reaction H2* + I* → HI* + H* on Al3Ta(110) by non-spin-polarized r²SCAN+rVV10//rev-vdW-DF2 (remark: the same calculation in rev-vdW-DF2 missed its lab check; these minima needn't be the lowest) → activation barrier of the forward step, referenced to the local minimum just before the saddle point 1.610 eV, reverse reaction barrier, E_b,rev, from the minimum reached by downhill relaxation from the TS to the product side 0.001 eV